First-principles data

At the DFT-HSE06 level, the Mg_{Si}–Sc_{Si} center in 4H-silicon carbide in P63mc, No. 186 (4H polytype, charge 0, spin 3/2, on the hexagonal site of Si and the quasi-cubic site of Si, about Cs symmetry, nucleus: Mg with 4 C at 2.08 to 2.12 Å, part of the defect, 2.08 Å from the atom with the most spin) (remark: the ground state is unsure) shows a quadrupole coupling eQVzz/h of ²⁵Mg of -4.96 MHz, a field-gradient asymmetry η of 0.12, a net spin on the atom (in its Voronoi cell) of 0.133 electrons, a net s spin on the atom (in its PAW sphere) of -0.011 electrons, a net p spin on the atom (in its PAW sphere) of 0.051 electrons and a net d spin on the atom (in its PAW sphere) of 0.019 electrons.
According to PBEsol on HSE06 geometries, Rh_{Mg} in magnesium oxide (MgO) (charge 0, spin 1/2, about D4h symmetry, nucleus: Mg with 6 O at 2.09 to 2.10 Å, 4.22 Å from the atom with the most spin, mean of 4 alike) has a quadrupole coupling eQVzz/h of ²⁵Mg of 1.34 MHz and a net spin on the atom (in its Voronoi cell) of 0.001 electrons.
According to r²SCAN on HSE06 geometries, Mg on Hf's site next to a vacancy of O in HfZrO4 in Pc (polar orthorhombic phase, Hf and Zr in alternate (001) planes, charge -1, spin 1/2, on the O site with 2 Hf and 1 Zr at a mean 2.11 Å, about C1 symmetry, nucleus: Mg with 5 O at 2.09 to 2.19 Å, part of the defect, 3.97 Å from the atom with the most spin) has a quadrupole coupling eQVzz/h of ²⁵Mg of -7.50 MHz and a net spin on the atom (in its Voronoi cell) of 0.106 electrons.